According to r²SCAN with hybrid band edges, amorphous Tm0.9Ga0.1O1.5 on GaN (remark: a learned potential made the glass; 4f levels left out) has a hole barrier height of 1.292 eV.
According to r²SCAN with HSE06 band edges, the a-Al2O3/crystalline ReW interface, interfacial oxygen 4.5 nm⁻² (remark: a learned potential made the glass; doubtful) has a ΦBp of 3.66 eV.